First-principles data

Calculations on N on O's site near the interface of monoclinic HfO2(001) on amorphous SiO2 (at a depth of 0.5 Å inside the monoclinic HfO2, measured from interface 2, bonded to 2 Hf and 1 Si) with r²SCAN (remark: one site in one model; involves a charge at which the stack's own anions bond to each other; the same calculation in HSE06 missed its lab check) yield a transition level above valence band of monoclinic HfO2 (+2/+1) of 0.30 eV and a transition level above valence band of monoclinic HfO2 (+1/0) of 0.10 eV.